DFT results

crystal & case & functional & remark & transition-state Bader charge of the reacting Ru atom [e] & transition-state Bader charge of the reacting C atom [e] & transition-state Bader charge of the reacting H atom [e] \\
\hline
pristine Ru(0001) & reaction Ru(chd)(CO)3 → C9H7O3Ru* + H* (by C-H scission; Ru(chd)(CO)3 = tricarbonyl(1,3-cyclohexadiene)ruthenium) at a full inhibitor layer of ethanol (bound by EtOH → C2H5O* + ½ H2; 5.7 per nm²), less one molecule per cell,, 1.57 nm² cell & r²SCAN+rVV10 & an unconfirmed saddle; the inhibitors move aside, over an unknown barrier & 0.04 & -0.22 & 0.02 \\